DFT results

Compound & System & Theory & Remark & Result \\
\hline
Al replacing Ga, plus added H, near the interface of an amorphous HfO$_{2}$ layer on amorphous InGa$_{3}$Zn$_{2}$O$_{8}$ & z = 1.1 Å into amorphous InGa$_{3}$Zn$_{2}$O$_{8}$, with z = 0 at interface 1 & HISS & one site in one model; one charge is only metastable; the same calculation in HSE06 missed its lab check & transition level above valence band of amorphous InGa3Zn2O8 (+1/-1) 4.72 eV \\
missing gallium atom with 2 added H near the interface of amorphous Al$_{2}$O$_{3}$ on amorphous InGa$_{3}$Zn$_{2}$O$_{8}$ & z = 2.2 Å into amorphous InGa$_{3}$Zn$_{2}$O$_{8}$, with z = 0 at interface 1 & hybrid DFT (HSE06) & one site in one model; a metastable level; the glass itself may hold the carrier; includes a wider rearrangement of the stack; this method missed its lab check & transition level above valence band of amorphous InGa3Zn2O8 (+1/0) 2.51 eV \\